Computed values

Crystal  Theory  Remark  Result
cubic CuBr(110) grown on tetragonal CuAlSe2(101), coincidence cell 2  r2SCAN+rVV10  -  work of separation 0.457 J/m²; shortest distance across 2.29 Å; interface dipole -0.560 eV
cubic CaSe(100) grown on rhombohedral GaBO3(10-11)  r2SCAN+rVV10  -  work of separation 0.720 J/m²; shortest distance across 2.11 Å; interface dipole -0.669 eV
hexagonal V2AlC(0001) grown on tetragonal ZnF2(100), coincidence cell 2  r2SCAN+rVV10  this method failed a lab check: work of separation  work of separation 2.45 J/m²
cubic Ge(110) grown on monoclinic Cu2GeSe3(010)  r2SCAN+rVV10  -  work of separation 1.76 J/m²; shortest distance across 2.31 Å; interface dipole -0.259 eV
fcc Cu(110) grown on hexagonal TiB2(10-11)  r2SCAN+rVV10  -  work of separation 3.32 J/m²; shortest distance across 2.03 Å; contact potential -0.148 eV
cubic V3Si(111) grown on hexagonal GaN(0001)A  r2SCAN+rVV10  this method failed a lab check: work of separation  work of separation 4.34 J/m²
cubic NbC(100) grown on α-Ti2Se(100)  r2SCAN+rVV10  -  work of separation 2.51 J/m²; shortest distance across 2.00 Å; contact potential -0.208 eV
trigonal CaI2(0001) grown on rhombohedral Fe2O3(0001)  r2SCAN+rVV10  -  work of separation 0.361 J/m²; shortest distance across 2.80 Å; interface dipole -0.346 eV
tetragonal CuAl2(110) grown on cubic BAs(110)  r2SCAN+rVV10  this method failed a lab check: work of separation  work of separation 1.57 J/m²
fcc Al(100) grown on monoclinic Lu2SiO5(10-1)  r2SCAN+rVV10  this method failed a lab check: work of separation  work of separation 0.755 J/m²
bcc W(110) grown on fcc Pt(110)  r2SCAN+rVV10  -  work of separation 5.90 J/m²; shortest distance across 2.59 Å; contact potential -0.536 eV
fcc Rh(100) grown on cubic TiC(100)  r2SCAN+rVV10  -  work of separation 3.78 J/m²; shortest distance across 2.08 Å; contact potential 0.546 eV
rock-salt MgO(100) grown on spinel ZnRh2O4(110), coincidence cell 2  r2SCAN+rVV10  -  work of separation 1.27 J/m²; shortest distance across 2.07 Å; interface dipole -0.615 eV
tetragonal Mo3B2(100) grown on orthorhombic MgB7(010)  r2SCAN+rVV10  this method failed a lab check: work of separation  work of separation 3.45 J/m²
orthorhombic AlTaO4(010) grown on monoclinic BiO2(001)  r2SCAN+rVV10  -  work of separation 1.43 J/m²; shortest distance across 1.83 Å; interface dipole 0.00938 eV
Fm-3m KCl(100) on Fm-3m BaS(100)  r2SCAN+rVV10  -  work of separation 0.606 J/m²; shortest distance across 3.16 Å; interface dipole -0.148 eV
β-PbF2(111) grown on cubic HfO2(111)  r2SCAN+rVV10  -  work of separation 0.936 J/m²; shortest distance across 2.10 Å; interface dipole -0.731 eV
tetragonal V8N(100) grown on cubic GaSb(110)  r2SCAN+rVV10  this method failed a lab check: work of separation  work of separation 2.90 J/m²
Fm-3m LiF(100) on F-43m GaP(100)  r2SCAN+rVV10  -  work of separation 0.388 J/m²; shortest distance across 2.19 Å; interface dipole -1.46 eV
tetragonal MnAl(201) grown on rhombohedral Bi2Te2Se(0001)  r2SCAN+rVV10  this method failed a lab check: work of separation  work of separation 1.11 J/m²
CrB-type NiB(010) grown on trirutile MgSb2O6(100)  r2SCAN+rVV10  this method failed a lab check: work of separation  work of separation 1.19 J/m²
Pnma Ni2Si(100) on F-43m BAs(110)  r2SCAN+rVV10  this method failed a lab check: work of separation  work of separation 2.24 J/m²
cubic GaAs(110) grown on tetragonal Si3Ge(112) [diamond structure (110)]  r2SCAN+rVV10  -  work of separation 2.46 J/m²; shortest distance across 2.37 Å; interface dipole -0.225 eV
tetragonal CaMoO4(112) grown on monoclinic LaVO4(001)  r2SCAN+rVV10  -  work of separation 0.843 J/m²; shortest distance across 2.31 Å; interface dipole 0.0916 eV
cubic BaF2(111) grown on rhombohedral CdCl2(0001), coincidence cell 2  r2SCAN+rVV10  -  work of separation 0.195 J/m²; shortest distance across 2.97 Å; interface dipole 0.302 eV
tetragonal HfO2(100) grown on rhombohedral BaTiO3(11-20)  r2SCAN+rVV10  -  work of separation 1.72 J/m²; shortest distance across 1.97 Å; interface dipole 0.315 eV
hexagonal TaS2(0001) grown on β-W(110), coincidence cell 3  r2SCAN+rVV10  -  work of separation 2.47 J/m²; shortest distance across 2.34 Å; contact potential 1.33 eV
cubic KMgF3(100) grown on cubic Ge(100), coincidence cell 4  r2SCAN+rVV10  -  work of separation 0.303 J/m²; shortest distance across 1.94 Å; interface dipole -0.622 eV
Fm-3m LiBr(100) on Pnnm FeAs2(101)  r2SCAN+rVV10  -  work of separation 0.329 J/m²; shortest distance across 2.65 Å; interface dipole -0.687 eV
AuCu3-type TmIn3(111) grown on hexagonal AlN(0001)A, coincidence cell 2  r2SCAN+rVV10  this method failed a lab check: work of separation  work of separation 3.32 J/m²
rock-salt LiF(100) grown on cubic Ar(100), coincidence cell 2  r2SCAN+rVV10  -  work of separation 0.0853 J/m²; shortest distance across 3.59 Å; interface dipole -0.0211 eV
hexagonal MoS2(0001) grown on chalcopyrite CuBS2(110)  r2SCAN+rVV10  -  work of separation 0.272 J/m²; shortest distance across 3.24 Å; interface dipole 0.139 eV